Simulation summary

At the r2SCAN level, interstitial H at the Σ3 (111)[1-10] symmetric tilt grain boundary in diamond-cubic Si (charge 0, one solute atom per 1.16 nm²) (remark: not checked against measurements) shows a segregation energy from an interstitial site in bulk Si (negative if bound) (most stable site) of -0.04 eV.